[hybrid DFT (HSE06)] Na2Sn2S3 in I213: theoretical bandgap = 1.47 eV
[DFT (r2SCAN)] RuAs in P63/mmc: E_f = -0.16 eV/atom
[hybrid DFT (HSE06)] Be2Si3CN4 in I-4m2: cell volume per atom = 8.6 Å³/atom
[DFT (r2SCAN)] LiP in P3221: electronic part of the relative permittivity at the r²SCAN level = 12.48
[r2SCAN+U] Na2PbNiO4 in Pbcm: cell volume per atom = 12.0 Å³/atom
[r2SCAN+rVV10] In3Al2BiSb4 in R3m: rigidity modulus = 25 GPa, Young's modulus E = 63 GPa
[Meep, on r2SCAN with the gap of HSE06] Ti3ReO8 in P2/m, gap: HSE06, wavelength: 248, period: 100, width: 30, height: 150: polarization extinction ratio (PER) of the wire grid at 248 nm = 42.5 dB, WGP transmittance at 248 nm = 37 %
[a learned potential, harmonic, on a structure that the potential relaxed and DFT didn't] TiSnF6 in C2: lowest Γ-point optical phonon frequency from a machine-learned potential (negative if imaginary) = -25 cm⁻¹, highest Γ-point phonon frequency without LO-TO splitting (machine-learning potential) = 643 cm⁻¹, lowest cell-doubling zone-boundary phonon frequency (MLIP, imaginary modes shown as negative) = -61 cm⁻¹, most negative phonon frequency (MLIP, 0 if no imaginary modes) = -61 cm⁻¹, highest phonon wavenumber calculated with a machine-learning force field = 740 cm⁻¹
[DFT-PBEsol] Ba2SbO4 in I4/mmm: E_f = -2.26 eV/atom
[DFT (r2SCAN)] YTa2NbO6 in Cmcm: bulk elastic modulus = 177 GPa
[DFT (r2SCAN)] BaPbHf2(BO3)4 in P-1: rigidity modulus = 45 GPa, Young's modulus E = 119 GPa
[r2SCAN+rVV10] TlLaS2 in R-3m, (0001) surface plane: valence band maximum below the vacuum level = 4.84 eV
[DFT (r2SCAN)] Tc3O8 in P4/mmm: cell volume per atom = 14.7 Å³/atom
[DFT (r2SCAN)] MnRuSn in P4/nmm, (001) surface plane: work function = 4.14 eV
[DFT (r2SCAN)] YAl3O6 in C2/m: Debye velocity vD = 5.56 km/s, fastest elastic wave speed in any crystal direction = 9.48 km/s, minimum acoustic velocity v_min over all propagation directions = 3.97 km/s, polycrystalline acoustic impedance = 34.8 MRayl, minimum lattice thermal conductivity at 300 K (Cahill model) = 1.51 W/mK
[hybrid DFT (HSE06)] half-Heusler LuPtSb: theoretical minimum direct band gap = 0.53 eV
[DFT (r2SCAN)] WMo2Tc in Fm-3m: cell volume per atom = 15.4 Å³/atom
[DFT (r2SCAN)] cubic Lu2O3: BTE-calculated LTC along the a axis at 300 K using r2SCAN = 13.79 W/mK, component of the lattice thermal conductivity tensor along b at 300 K (DFT-r2SCAN, BTE) = 13.79 W/mK, lattice thermal conductivity along [001] at 300 K obtained by solving the BTE with r2SCAN force constants = 13.79 W/mK, r2SCAN BTE mean free path Λ50 at 50% thermal conductivity accumulation at 300 K = 158.1 nm, isotropic average of the lattice thermal conductivity tensor at 300 K without isotopic disorder (phonon Boltzmann equation, r2SCAN meta-GGA) = 13.85 W/mK, fractional four-phonon contribution to the inverse lifetime of heat-carrying phonons at 300 K from Boltzmann transport theory at the r2SCAN level = 2.0 %; vs measured: thermal conductivity 12.2 W/(m K) (bixbyite, 298 K, undoped), thermal conductivity 12.5 W/(m K) (bixbyite, 298 K)
[DFT (r2SCAN)] LiErMgWN4 in Pc: cell volume per atom = 13.4 Å³/atom
[HSE06+D3] Zn2TeSe in I-42d: theoretical bandgap = 2.37 eV; vs measured: ZnSe0.5Te0.5 (alloy, F-43m): band gap 2.3 eV
[r2SCAN, Reuss's bound at 300 K] Mg3HfNi8Ga4 in Pmmm: bulk modulus (Reuss bound) at 300 K calculated with r²SCAN = 135.1 GPa
[DFT-PBEsol] ScZr2B2N2 in R-3m: ρ(300 K) = 11.5 micro-ohm cm
[DFT (r2SCAN)] Mg16Cr3S19 in R-3m (remark: the magnetic order is undecided): maximum magnetic moment on an individual atom = 3.45 Bohr magnetons, magnetisation μ0M = 0.00 T
[DFT-PBEsol] MgIn in P4/mmm: bulk elastic modulus = 45 GPa
[DFT (r2SCAN)] Be2PoSe in I-42d, temperature: 300: lattice thermal conductivity along [001] at 300 K obtained by solving the BTE with r2SCAN force constants = 27.41 W/mK, r2SCAN gain in phonon thermal conductivity at 300 K with all elements monoisotopic = 9.9 %
[DFT (r2SCAN)] CrH3 in R-3c: cell volume per atom = 8.0 Å³/atom
[r2SCAN+rVV10] Cu3VSeS3 in Cmc21: crystal density = 4.43 g/cm³, energy relative to competing phases = -1 meV atom⁻¹, cohesion energy = 4.32 eV/atom
[DFT (r2SCAN)] Ra3GaN3 in P63/m: cell volume per atom = 25.3 Å³/atom
[DFT (r2SCAN)] Ba4Pt11In in R3m: cell volume per atom = 20.8 Å³/atom
[r2SCAN+U] W2O3 in R-3c: theoretical bandgap = 2.09 eV
[linear response in r2SCAN] Ti4NbC3N2 in R3m, spin-orbit: if heavy: electron-phonon mass enhancement parameter λ = 0.63
[DFT (r2SCAN)] CaMg2P2 in P-3m1: crystal density = 2.32 g/cm³, energy relative to competing phases = -109 meV atom⁻¹, cohesion energy = 3.60 eV/atom